Simulation summary

[r2SCAN+rVV10] monoclinic AuTlBr4 (No. 15): mass density = 6.43 g/cm3, formation energy ΔE_cp relative to the most competing phases = -40 meV/atom, crystal binding energy relative to isolated atoms = 2.50 eV per atom
[r2SCAN+rVV10] delafossite copper scandium oxide (No. 166): mass density = 4.63 g/cm3, formation energy ΔE_cp relative to the most competing phases = 25 meV/atom, crystal binding energy relative to isolated atoms = 6.13 eV per atom
[DFT-r2SCAN] cubic Rh2MgP (No. 225): mass density = 8.08 g/cm3, crystal binding energy relative to isolated atoms = 4.44 eV per atom, density of states at the Fermi level = 0.352 per eV per atom
[r2SCAN+rVV10] orthorhombic TiRb2As2 (No. 72): mass density = 3.66 g/cm3, formation energy ΔE_cp relative to the most competing phases = -59 meV/atom, crystal binding energy relative to isolated atoms = 3.34 eV per atom
[r2SCAN+rVV10] MgAl2Te2S2 (R-3m): mass density = 3.62 g/cm3, formation energy ΔE_cp relative to the most competing phases = 11 meV/atom, crystal binding energy relative to isolated atoms = 3.96 eV per atom
[DFT-r2SCAN] Cs3CuAu2As2 (C2/m): mass density = 6.43 g/cm3, formation energy ΔE_cp relative to the most competing phases = -2 meV/atom, crystal binding energy relative to isolated atoms = 2.85 eV per atom
[DFT-r2SCAN] zircon scandium vanadate: mass density = 3.78 g/cm3, formation energy ΔE_cp relative to the most competing phases = -55 meV/atom, crystal binding energy relative to isolated atoms = 6.48 eV per atom; vs observed: density = 3600 kg/m³
[DFT-r2SCAN] trigonal AlScCO (No. 156): mass density = 3.58 g/cm3, formation energy ΔE_cp relative to the most competing phases = 11 meV/atom, crystal binding energy relative to isolated atoms = 6.44 eV per atom